Calculated properties

When ScRh₂Si₂ (space group Fmmm) is calculated with HSE06, the density of states within about 0.4 eV of the Fermi energy is 0.309 states/eV per atom.
We ran PBEsol on LiAg (space group Fd3̄m) and found that its formation energy per atom is -0.14 eV/atom.